According to PBEsol, tetragonal Zr2Ti2CrN5 (space group I4/mmm) has a cell volume per atom of 10.3 Å³/atom.